[r²SCAN] monoclinic Rh₂Li₃NaO₆ in C2/m, monoclinic: magnetisation μ0M = 0.20 T, spin polarization of the density of states at the Fermi level = -100 %
[r²SCAN] MgZn6Ga12 in R-3: shortest Zn–Ga bond length = 2.59 angstrom, shortest Mg–Ga bond length = 2.73 angstrom
[r²SCAN] orthorhombic IrNiMoV in Pmmm, orthorhombic: total DOS at the Fermi energy calculated with SOC = 0.59 per eV per atom
[r²SCAN] orthorhombic ZrSc₄ in Cmmm, orthorhombic: minimum Sc–Sc interatomic distance = 2.94 angstrom, shortest Sc–Zr bond length = 3.05 angstrom